{"formula": "PO/RhAl(110) with mixed Al/Rh termination", "xc": "rev-vdW-DF2", "d_min(O–Al), adsorbate O to surface Al [angstrom]": 1.85, "d_min(P–Rh), adsorbate P to surface Rh [angstrom]": 2.30, "d_min(P–Al), adsorbate P to surface Al [angstrom]": 2.55, "length of the O–P bond in the adsorbed state [angstrom]": 1.60}